Computed values

Neutral C on the Ni site in Ca2NiAgC (P4/mmm) (30-atom cell, chemical potentials of the pure elements) was studied in r2SCAN, where its ΔE_f equals 0.77 eV.

A (001) slab of Zr5C4N (Immm) (d_slab = 16.4 Å) was studied in r2SCAN+D3(BJ)-ATM, where its average DOS within approximately ±0.2 eV of the Fermi level equals 0.261 states/eV per atom.

The (100) surface of Lu2TlF7 (Cmmm) (6.9 Å film) was studied in HSE06, where its theoretical bandgap energy equals 6.70 eV.

A (11-20) slab of Ni2CuAl4 (R3m) (d_slab = 6.9 Å) was studied in r2SCAN, where its specific surface energy equals 1.46 J m⁻².

Within r2SCAN, neutral Pd on the Sb site (site 2 of 2) in Pd12InSb3 (P4/mmm) (supercell size: 32 atoms) is found to have an average DOS within approximately ±0.4 eV of the Fermi level of 0.472 states/eV per atom.

Within SevenNet-0 (machine-learned potential), neutral Ni on the Pd site in FePtPdNi (I-4m2) (32-atom cell, chemical potentials of the pure elements) is found to have a ΔE_f of 0.26 eV.

A (11-20) slab of Pt2NiSi4 (R-3m) (d_slab = 5.7 Å) was studied in PBEsol, where its average DOS within approximately ±0.2 eV of the Fermi level equals 0.410 states/eV per atom.

Within r2SCAN, LaPtAs (P-6m2) is found to have a unit-cell edge length a of 4.365 Å, a cell parameter along the c axis of 4.102 Å, a D_calc of 10.03 g/cc, an avg. NN distance r_NN of 2.763 Å and a shortest interatomic distance of 2.520 Å.

The (010) surface of Cd2HgTe3 (Imm2) (13.8 Å film) was studied in HSE06, where its ionization potential equals 5.50 eV.

ScAl2 (P63/mmc) was studied in HISS, where its theoretical bandgap energy equals 0.00 eV. Experimentally, ScAl2 (C15 (Cu2Mg type), Fd-3m) has a band gap of 0 eV (a metal, no gap).

Within r2SCAN, Au substituting for Pt in La8RuIrPt2 (P2/m) (1 in 8) is found to have a substitution energy E_sub of 1.14 eV.

The (110) surface of TaRh2Al (P4/mmm) (8.1 Å film) was studied in BEEF-vdW, where its average DOS within approximately ±0.2 eV of the Fermi level equals 0.782 states/eV per atom.

Within r2SCAN, a Sn-on-Al substitution (site 1 of 5) in Ga3Al5N7P (P3m1) (1 in every 15 substituted) is found to have a unit-cell edge length a of 3.237 Å, a cell parameter along the c axis of 21.18 Å, an average distance from the impurity site to the 4 nearest atoms of 2.186 Å and a relative change in volume per atom of 2.329 %.

Within GAM, a (010)-oriented slab of SrYAuSe3 (~8 Å thick, indexed on the ordered crystal's axes, outermost Se replaced by S) is found to have an ionization potential of 5.46 eV.

Within PBEsol, a (101)-oriented slab of Ti4PtZn (approximately 9 Å thick, with Nb on the outermost Ti sites) is found to have an avg. NN distance r_NN of 2.660 Å, an out-of-plane distance between the outermost atoms of 7.718 Å and a d_NN between a substituted site and the rest of the film of 2.604 Å.

Within HSE06, a neutral vacancy on the Pt sublattice (12-fold site) in Pt5CuP (P4/mmm) (supercell size: 28 atoms) is found to have an average DOS within approximately ±0.4 eV of the Fermi level of 0.463 states/eV per atom.

Within WC, a neutral F vacancy in Hg2Zn2OF6 (Fd-3m) (44-atom cell, from the pure elements) is found to have a ΔE_f of 3.74 eV.

Within HSE06, a neutral vacancy on the Ge sublattice in PdGeS (Pca2_1) (24-atom cell, chemical potentials of the pure elements) (remark: doubtful: it includes the strain energy of another functional's geometry) is found to have a ΔE_f of 3.39 eV.

Within PBEsol, the (110) surface of MgY2Ag (P4/mmm) (13.0 Å film) is found to have a specific surface energy of 1.11 J m⁻².

Within EAM (force field), Co6Pd2FeNi (Amm2) is found to have a Hill-averaged shear modulus G_H of 52.55 GPa, an E_Hill of 143.1 GPa, a highest Gamma-point phonon wavenumber of the calculated cell of 292.1 cm⁻¹, a ΔH_mix relative to Co3PdNi (Cmcm) and Co3PdFe (Cmcm) of -0.255 meV/atom, a Hill-averaged Poisson ratio of 0.362 and an aggregate compressional wave velocity V_P of 5.069 km s⁻¹.

Within r2SCAN, a (11-20) slab of In5N4P (R3m) (d_slab = 7.2 Å) is found to have an ionization potential of 5.18 eV.

Within r2SCAN+D3(BJ), As substituting for Se in IrPS3Se (P-1) (1 in 6) is found to have a unit-cell edge length a of 5.783 Å, a b lattice parameter of 6.839 Å, a cell parameter along the c axis of 6.843 Å, an average distance from the impurity site to the 3 nearest atoms of 2.387 Å and a relative change in volume per atom of -0.912 %.

Neutral C on the N site (site 2 of 3) in Ti4V2C3N3 (P3m1) (supercell size: 48 atoms) was studied in r2SCAN (remark: doubtful: the cells may differ in a second way, such as a distortion that only some of them made, so their differences needn't come from the stated change), where its largest host-atom relaxation distance equals 0.075 Å.

Ag substituting for Pt (next to 3 Pt and 3 Te) in mitrofanovite Pt3Te4 (R-3m) (1 in 12) was studied in WC, where its average DOS within approximately ±0.4 eV of the Fermi level equals 0.345 states/eV per atom.

A freestanding sheet of TaTi2Sn2Se10 (C2/m) (thickness 1 layer) was studied in r2SCAN+D3(BJ) (remark: doubtful: the cells may differ in a second way, such as a distortion that only some of them made, so their differences needn't come from the stated change), where its average DOS within approximately ±0.2 eV of the Fermi level equals 0.316 states/eV per atom.

Na3CrSiCO7 (P2_1/m) was studied in PBEsol, where its θ_D^el equals 489.8 K.

A neutral Al-on-Sn antisite in Sc6AlSn (P4/mmm) (32-atom cell, from the pure elements) was studied in HSE06 (remark: doubtful: it includes the strain energy of another functional's geometry), where its ΔE_f equals 0.61 eV.

Within r2SCAN, the (110) surface of MgTiAuAg (F-43m) (11.4 Å film) is found to have an average DOS within approximately ±0.2 eV of the Fermi level of 0.634 states/eV per atom.

A vanadium-on-In substitution in chalcopyrite CuInS2 (I-42d) (1 in every 8 substituted) was studied in PBEsol, where its net spin magnetic moment per cell equals 2 μ_B and its maximum local spin moment equals 1.668 μ_B.

Within HSE06, a neutral Mg-on-Sc antisite in Mg2Sc6N (Fm-3m) (36-atom cell) is found to have an average DOS within approximately ±0.4 eV of the Fermi level of 0.641 states/eV per atom.

Within mBJ, Se substituting for Cl (site 2 of 4) in GaAlCl4 (P21/c) (1 in 16) is found to have a net spin magnetic moment per cell of 1 μ_B and a maximum local spin moment of 0.409 μ_B.

Within LDA, a (010) slab of HfNb3CN2 (Imm2) (d_slab = 11.1 Å) is found to have a work function Φ of 3.32 eV.